1. Ni_3 on W(110)-(2×1)-O (0.5 ML, threefold hollow sites), lowest-energy 3D or upright configuration: r2SCAN+rVV10 (remark: the heaped form may be barely stable, or a saddle) r_min(Ni-Ni) within the cluster 2.21 Å, minimum distance to surface O atoms 2.01 Å, cluster net charge from Bader analysis 0.33 e, cluster net spin magnetic moment from Hirshfeld analysis 2.7 μ_B, adhesion energy relative to the free cluster frozen in its supported geometry (positive = bound) 5.06 eV
2. 2-atom Ni cluster on hydroxylated monoclinic HfO2(-111), with 2.3 terminal OH and 2.3 bridging OH per nm², lowest-energy 3D or upright configuration: r2SCAN+rVV10 (remark: the heaped form may be barely stable, or a saddle) r_min(Ni-Ni) within the cluster 2.19 Å, minimum distance to surface O atoms 1.99 Å, cluster net charge from Bader analysis 0.07 e, cluster net spin magnetic moment from Hirshfeld analysis 2.1 μ_B, adhesion energy relative to the free cluster frozen in its supported geometry (positive = bound) 2.02 eV